Calculated properties

ordered AlP0.25As0.75 in Pmm2, no. 25, neutral P-site vacancy, 32-atom cell, from the pure elements
functional: r²SCAN
formation energy: 4.8 eV

rock-salt ClTl, neutral Cl-site vacancy, 32-atom cell, Tl-rich
functional: r²SCAN
formation energy: 1.2 eV